Simulation summary

Compound; Space group; Method; Result
MgCo3FeO8; C2/m; r2SCAN+U; "electric field gradient Vzz at Mg -1.07 ×10²¹ V/m²; ηQ(Mg) 0.55; Mg NQCC (absolute value) 5.15 MHz; frequency of the uppermost Mg NQR line 1.47 MHz; electric field gradient Vzz at Fe 3.05 ×10²¹ V/m²; ηQ(Fe) 0.07"
triclinic C26H29HgNO3; P1, No. 1; r2SCAN+rVV10; "electric field gradient Vzz at Hg -120 ×10²¹ V/m²; ηQ(Hg) 0.07"
tetragonal Au1 Co4 Ti5; P4/mmm, No. 123; r2SCAN meta-GGA; "electric field gradient Vzz at Au -13.2 ×10²¹ V/m²; ηQ(Au) 0.00; Au NQCC (absolute value) 174 MHz; frequency of the uppermost Au NQR line 87.1 MHz"
tetragonal Al1 Au1 Pd5; P4/mmm, No. 123; r2SCAN meta-GGA; "electric field gradient Vzz at Au 1.93 ×10²¹ V/m²; ηQ(Au) 0.00; Au NQCC (absolute value) 25.5 MHz; frequency of the uppermost Au NQR line 12.7 MHz"
orthorhombic Ni2 Pd1 Pt1; Pmmm, No. 47; r2SCAN meta-GGA; "electric field gradient Vzz at Pt 5.53 ×10²¹ V/m²; ηQ(Pt) 0.56"
CsAgHgCl4; P21/m; r2SCAN+rVV10; "electric field gradient Vzz at Hg 22.1 ×10²¹ V/m²; ηQ(Hg) 0.86; Hg NQCC (absolute value) 207 MHz; frequency of the uppermost Hg NQR line 115 MHz"
tetragonal Au1 In4 Pt3 Sr2; P-4m2, No. 115; r2SCAN meta-GGA; "electric field gradient Vzz at Au 19.3 ×10²¹ V/m²; ηQ(Au) 0.00"
hexagonal Rh3 Sm7; P6_3mc, No. 186; r2SCAN meta-GGA; "electric field gradient Vzz at Rh 8.54 ×10²¹ V/m²; ηQ(Rh) 0.19"
Ta4PtSi; P4/mcc; r2SCAN meta-GGA; "electric field gradient Vzz at Pt -11.5 ×10²¹ V/m²; ηQ(Pt) 0.00"
Tl2HgGeCl6; P-1; r2SCAN+rVV10; "electric field gradient Vzz at Hg 6.30 ×10²¹ V/m²; ηQ(Hg) 0.19; Hg NQCC (absolute value) 59.0 MHz; frequency of the uppermost Hg NQR line 29.7 MHz"
hexagonal Au1 Ho1 Sn1; P6_3mc, No. 186; r2SCAN meta-GGA; "electric field gradient Vzz at Au 3.08 ×10²¹ V/m²; ηQ(Au) 0.00; Au NQCC (absolute value) 40.7 MHz; frequency of the uppermost Au NQR line 20.4 MHz"
triclinic Ir1 S6 V2; P-1, No. 2; r2SCAN+rVV10; "electric field gradient Vzz at Ir 10.5 ×10²¹ V/m²; ηQ(Ir) 0.38; Ir NQCC (absolute value) 208 MHz; frequency of the uppermost Ir NQR line 106 MHz"
triclinic Ag2 F8 Ir1 Pd1; P-1, No. 2; r2SCAN meta-GGA; "electric field gradient Vzz at Ir -23.5 ×10²¹ V/m²; ηQ(Ir) 0.31; Ir NQCC (absolute value) 463 MHz; frequency of the uppermost Ir NQR line 235 MHz"
monoclinic Cl6 Co1 Ir1 K1; C2, No. 5; r2SCAN+U+rVV10; "electric field gradient Vzz at Ir 1.85 ×10²¹ V/m²; ηQ(Ir) 0.01; Ir NQCC (absolute value) 36.5 MHz; frequency of the uppermost Ir NQR line 18.2 MHz"
orthorhombic Ga4 Ir1 Zr1; Cmcm, No. 63; r2SCAN meta-GGA; "electric field gradient Vzz at Ir 14.7 ×10²¹ V/m²; ηQ(Ir) 0.13"
Ti4Pt2Cu3; P-3m1; r2SCAN meta-GGA; "electric field gradient Vzz at Pt 8.44 ×10²¹ V/m²; ηQ(Pt) 0.01"
SrAuZn; P-6m2; r2SCAN meta-GGA; "electric field gradient Vzz at Au 25.6 ×10²¹ V/m²; ηQ(Au) 0.00"
tetragonal Cd3 Os1 Sc4; P4/mmm, No. 123; r2SCAN meta-GGA; "electric field gradient Vzz at Os 13.6 ×10²¹ V/m²; ηQ(Os) 0.00; Os NQCC (absolute value) 284 MHz; frequency of the uppermost Os NQR line 142 MHz"
orthorhombic Ir1 Ti2; Cmcm, No. 63; r2SCAN meta-GGA; "electric field gradient Vzz at Ir 12.5 ×10²¹ V/m²; ηQ(Ir) 0.09; Ir NQCC (absolute value) 247 MHz; frequency of the uppermost Ir NQR line 124 MHz"
cubic CmPt2; Fd-3m, No. 227; r2SCAN meta-GGA; "electric field gradient Vzz at Pt -25.0 ×10²¹ V/m²; ηQ(Pt) 0.01"
La2AuSe; Cmcm; r2SCAN+rVV10; "electric field gradient Vzz at Au -30.3 ×10²¹ V/m²; ηQ(Au) 0.75; Au NQCC (absolute value) 401 MHz; frequency of the uppermost Au NQR line 219 MHz"
HfPd5Pt6; P2/m; r2SCAN meta-GGA; "electric field gradient Vzz at Hf -7.63 ×10²¹ V/m²; Hf NQCC (absolute value) 622 MHz; frequency of the uppermost Hf NQR line 122 MHz"
rhombohedral Ir1 Pd2 Sc4; R-3m, No. 166; r2SCAN meta-GGA; "electric field gradient Vzz at Ir 2.10 ×10²¹ V/m²; ηQ(Ir) 0.00; Ir NQCC (absolute value) 41.4 MHz; frequency of the uppermost Ir NQR line 20.7 MHz"
tetragonal As2 Au1 Pd7; I4/mmm, No. 139; r2SCAN meta-GGA; "electric field gradient Vzz at Au 1.95 ×10²¹ V/m²; ηQ(Au) 0.00; Au NQCC (absolute value) 25.8 MHz; frequency of the uppermost Au NQR line 12.9 MHz"